Computed values

Compound & System & Theory & Remark & Result \\
\hline
amorphous In$_{2}$O$_{3}$ (a-In$_{2}$O$_{3}$) & O atom (bonded to 4 In; 3.61 Å from the defect) at interstitial H (charge +1; as a hydroxyl; nearest metals In at 2.4 Å, In at 2.7 Å, In at 2.8 Å, In at 2.9 Å and In at 3.7 Å) & HSE06 on r2SCAN geometries & such values missed their lab check; a learned potential made the glass; the sign means little, as η is near 1 & NQCC C_Q for ¹⁷O 1.64 MHz \\
amorphous In-Zn-O with In:Zn = 1:5 & O atom (bonded to 2 In and 2 Zn; 2.89 Å from the defect) at an O vacancy holding two H (charge +2; as one H on metal and a hydroxyl; the missing O was bonded to 2 In and 2 Zn; nearest metals Zn at 1.8 Å, In at 2.4 Å, In at 2.4 Å, Zn at 2.8 Å and Zn at 3.6 Å) & HSE06 on r2SCAN geometries & such values missed their lab check; a learned potential made the glass & NQCC C_Q for ¹⁷O 2.46 MHz \\
amorphous In-Ga-Zn oxide (In:Ga:Zn = 1:4:1) & O atom (bonded to 1 In and 2 Ga at 1.85 to 2.19 Å), defect-free, quenched sample 6 & DFT-r2SCAN & such values missed their lab check; a learned potential made the glass & NQCC C_Q for ¹⁷O 5.03 MHz; EFG tensor asymmetry 0.50 \\
amorphous In-Ga-O with In:Ga = 1:2 & O atom (bonded to 1 In and 3 Ga; 2.41 Å from the defect) at interstitial H (charge +1; as a hydroxyl; nearest metals Ga at 2.4 Å, Ga at 2.5 Å, In at 2.5 Å, Ga at 2.6 Å and In at 2.8 Å) & DFT-r2SCAN & such values missed their lab check; a learned potential made the glass & NQCC C_Q for ¹⁷O 2.66 MHz; EFG tensor asymmetry 0.14 \\
amorphous Ga-Zn oxide (Ga:Zn = 1:5) & O atom (bonded to 4 Zn; 4.00 Å from the defect) at interstitial H (charge +1; as a hydroxyl; nearest metals Zn at 2.4 Å, Zn at 2.6 Å, Zn at 3.1 Å, Ga at 3.1 Å and Zn at 3.1 Å) & HSE06 on r2SCAN geometries & such values missed their lab check; a learned potential made the glass & NQCC C_Q for ¹⁷O 2.10 MHz \\
amorphous In-Ga-O with In:Ga = 1:5 & O atom (bonded to 1 In and 2 Ga; 2.26 Å from the defect) at interstitial H (charge -1; as a hydroxyl; nearest metals Ga at 2.6 Å, Ga at 2.7 Å, Ga at 2.8 Å, Ga at 2.9 Å and Ga at 3.0 Å) & DFT-r2SCAN & such values missed their lab check; a learned potential made the glass; metals trap two of the electrons, and in HSE06 such forms are almost never as stable as charge +1; includes a lasting rearrangement of the glass & NQCC C_Q for ¹⁷O 4.85 MHz; EFG tensor asymmetry 0.10 \\
amorphous In-Zn-O with In:Zn = 1:3 & O atom (bonded to 2 In and 2 Zn; 3.13 Å from the defect) at an O vacancy (charge +2; the missing O was bonded to 2 In and 2 Zn; nearest metals Zn at 2.3 Å, Zn at 2.4 Å, In at 2.5 Å, In at 2.6 Å and Zn at 2.9 Å) & HSE06 on r2SCAN geometries & such values missed their lab check; a learned potential made the glass & NQCC C_Q for ¹⁷O 1.97 MHz \\
amorphous In-Ga-O with In:Ga = 3:1 & O atom (bonded to 3 In and 1 Ga; to 2 In and 1 Ga without the defect; 3.43 Å from the defect) at interstitial H (charge -1; as a hydroxyl; nearest metals In at 2.6 Å, In at 2.6 Å, In at 3.0 Å, In at 3.0 Å and Ga at 3.2 Å) & HSE06 on r2SCAN geometries & such values missed their lab check; a learned potential made the glass; it may ionize in a larger cell; metals trap two of the electrons, and in HSE06 such forms are almost never as stable as charge +1; includes a lasting rearrangement of the glass & NQCC C_Q for ¹⁷O -2.58 MHz \\
amorphous In-Ga-Zn oxide (In:Ga:Zn = 3:2:1) & O atom (bonded to 3 In; 3.93 Å from the defect) at an O vacancy with one H 2.0 Å away (charge -1; as H on metal; the missing O was bonded to 3 In and 1 Ga; the metals nearest to the vacant site are Ga at 1.8 Å, In at 1.8 Å, In at 2.2 Å, In at 2.4 Å and Ga at 3.8 Å) & HSE06 on r2SCAN geometries & such values missed their lab check; a learned potential made the glass; it may ionize in a larger cell; metals trap two of the electrons, and in HSE06 such forms are almost never as stable as charge +1 & NQCC C_Q for ¹⁷O 5.53 MHz \\
amorphous In-Ga oxide (In:Ga = 2:1) & O atom (neighbours In at 2.09 Å (which has 6 O), In at 2.19 Å (6 O), In at 2.20 Å (6 O), In at 2.30 Å (5 O); 2.88 Å from the defect) at an O vacancy (charge +2; the missing O was bonded to 4 In; nearest metals In at 1.8 Å, In at 2.3 Å, In at 2.5 Å, In at 2.8 Å and Ga at 3.5 Å) & LAK on r2SCAN geometries & such values missed their lab check; a learned potential made the glass; includes a lasting rearrangement of the glass & NQCC C_Q for ¹⁷O -2.20 MHz; EFG tensor asymmetry 0.78 \\
amorphous Ga-Zn oxide (Ga:Zn = 1:1) & O atom (neighbours Ga at 1.81 Å (which has 4 O), Ga at 1.81 Å (4 O), Zn at 2.07 Å (4 O); 3.29 Å from the defect) at an O vacancy (charge +2; the missing O was bonded to 2 Ga and 1 Zn; nearest metals Ga at 1.6 Å, Ga at 2.0 Å, Zn at 2.0 Å, Zn at 3.0 Å and Zn at 3.4 Å) & LAK on r2SCAN geometries & such values missed their lab check; a learned potential made the glass; includes a lasting rearrangement of the glass & NQCC C_Q for ¹⁷O -4.66 MHz; EFG tensor asymmetry 0.84 \\
amorphous Ga-Zn-O with Ga:Zn = 5:1 & O atom (bonded to 3 Ga; 2.64 Å from the defect) at interstitial H (charge -1; as H on metal; nearest metals Ga at 1.6 Å, Zn at 1.9 Å, Ga at 3.0 Å, Ga at 3.2 Å and Ga at 3.2 Å) & HSE06 on r2SCAN geometries & such values missed their lab check; a learned potential made the glass; usually not the lowest form at this charge & NQCC C_Q for ¹⁷O 6.11 MHz \\
amorphous In-Ga-Zn oxide (In:Ga:Zn = 5:1:6) & O atom (bonded to 1 In, 1 Ga and 1 Zn at 1.80 to 2.07 Å), defect-free, quenched sample 7 & HSE06 on r2SCAN geometries & such values missed their lab check; a learned potential made the glass & NQCC C_Q for ¹⁷O 5.17 MHz \\
amorphous In-Zn-O with In:Zn = 2:1 & O atom (bonded to 3 In; to 3 In and 1 Zn without the defect; 2.75 Å from the defect) at an O vacancy holding one H (charge -1; as H on metal; the missing O was bonded to 3 In; nearest metals In at 1.7 Å, In at 2.3 Å, In at 2.5 Å, In at 3.0 Å and In at 3.0 Å) & HSE06 on r2SCAN geometries & such values missed their lab check; a learned potential made the glass; the structure isn't a minimum in HSE06; it may ionize in a larger cell; metals trap two of the electrons, and in HSE06 such forms are almost never as stable as charge +1 & NQCC C_Q for ¹⁷O 4.37 MHz \\
amorphous In-Zn-O with In:Zn = 1:2 & O atom (bonded to 3 In and 1 Zn; 3.95 Å from the defect) at interstitial H (charge +1; as a hydroxyl; nearest metals Zn at 2.5 Å, Zn at 2.5 Å, Zn at 2.7 Å, Zn at 2.7 Å and In at 2.8 Å) & DFT-r2SCAN & such values missed their lab check; a learned potential made the glass; the sign means little, as η is near 1 & NQCC C_Q for ¹⁷O 2.35 MHz; EFG tensor asymmetry 0.92 \\
amorphous Ga$_{2}$O$_{3}$ (a-Ga$_{2}$O$_{3}$) & O atom (bonded to 3 Ga at 1.83 to 2.04 Å), sample 8, generated by quenching, no defect introduced & HSE06 on r2SCAN geometries & such values missed their lab check; a learned potential made the glass & NQCC C_Q for ¹⁷O 5.45 MHz \\
amorphous phase of In-Ga-Zn-O with 3:1:1 cation stoichiometry & O atom (bonded to 3 In and 1 Zn; 2.87 Å from the defect) at an O vacancy (charge +2; the missing O was bonded to 3 In and 1 Zn; nearest metals In at 2.5 Å, In at 2.6 Å, Zn at 2.7 Å, In at 2.9 Å and In at 3.4 Å) & LAK on r2SCAN geometries & such values missed their lab check; a learned potential made the glass & NQCC C_Q for ¹⁷O 1.39 MHz \\
amorphous phase of In-Ga-Zn-O with 2:3:1 cation stoichiometry & O atom (bonded to 2 In and 2 Ga; to 1 In and 2 Ga without the defect; 2.42 Å from the defect) at interstitial H (charge -1; as H on metal; nearest metals Ga at 1.9 Å, Ga at 2.0 Å, In at 2.0 Å, Zn at 2.6 Å and In at 3.3 Å) & DFT-r2SCAN & such values missed their lab check; a learned potential made the glass; usually not the lowest form at this charge & NQCC C_Q for ¹⁷O 4.25 MHz; EFG tensor asymmetry 0.45 \\
amorphous phase of In-Ga-Zn-O with 2:1:1 cation stoichiometry & O atom (neighbours Ga at 1.83 Å (which has 4 O), In at 2.09 Å (5 O), In at 2.18 Å (6 O); 2.47 Å from the defect) at an O vacancy with one H 2.6 Å away (charge -1; as H on metal; the missing O was bonded to 3 In; the metals nearest to the vacant site are In at 1.7 Å, In at 1.8 Å, In at 2.3 Å, In at 3.1 Å and Ga at 3.4 Å) & HSE06 on r2SCAN geometries & such values missed their lab check; a learned potential made the glass; it may ionize in a larger cell; metals trap two of the electrons, and in HSE06 such forms are almost never as stable as charge +1 & NQCC C_Q for ¹⁷O 5.11 MHz; EFG tensor asymmetry 0.29 \\
amorphous In-Ga-Zn oxide (In:Ga:Zn = 3:1:2) & O atom (bonded to 3 In and 1 Zn; 3.37 Å from the defect) at an O vacancy (charge 0; the missing O was bonded to 1 In and 2 Zn; nearest metals Zn at 1.7 Å, Zn at 1.8 Å, In at 1.8 Å, In at 3.2 Å and Ga at 3.5 Å) & DFT-r2SCAN & such values missed their lab check; a learned potential made the glass & NQCC C_Q for ¹⁷O 1.89 MHz; EFG tensor asymmetry 0.25 \\
amorphous phase of In-Ga-Zn-O with 1:2:1 cation stoichiometry & O atom (bonded to 3 Ga; 3.26 Å from the defect) at interstitial H (charge -1; as a hydroxyl; nearest metals Ga at 2.4 Å, Ga at 2.5 Å, In at 3.1 Å, Ga at 3.3 Å and Ga at 3.3 Å) & DFT-r2SCAN & such values missed their lab check; a learned potential made the glass; metals trap two of the electrons, and in HSE06 such forms are almost never as stable as charge +1; includes a lasting rearrangement of the glass & NQCC C_Q for ¹⁷O 5.91 MHz; EFG tensor asymmetry 0.46 \\
amorphous phase of In-Ga-Zn-O with 1:3:2 cation stoichiometry & O atom (bonded to 2 Ga and 1 Zn; 3.82 Å from the defect) at interstitial H (charge -1; as a hydroxyl; nearest metals Ga at 2.5 Å, Zn at 2.5 Å, Zn at 2.6 Å, Ga at 2.7 Å and In at 2.9 Å) & DFT-r2SCAN & such values missed their lab check; a learned potential made the glass; metals trap two of the electrons, and in HSE06 such forms are almost never as stable as charge +1; includes a lasting rearrangement of the glass; the sign means little, as η is near 1 & NQCC C_Q for ¹⁷O 5.57 MHz; EFG tensor asymmetry 0.94 \\
amorphous In-Ga-O with In:Ga = 1:1 & O atom (bonded to 1 In and 2 Ga at 1.90 to 2.13 Å), sample 5, generated by quenching, no defect introduced & HSE06 on r2SCAN geometries & such values missed their lab check; a learned potential made the glass & NQCC C_Q for ¹⁷O 4.09 MHz \\
amorphous In-Zn-O with In:Zn = 5:1 & O atom (bonded to 3 In at 2.05 to 2.22 Å), sample 3, generated by quenching, no defect introduced & HSE06 on r2SCAN geometries & such values missed their lab check; a learned potential made the glass & NQCC C_Q for ¹⁷O -3.57 MHz \\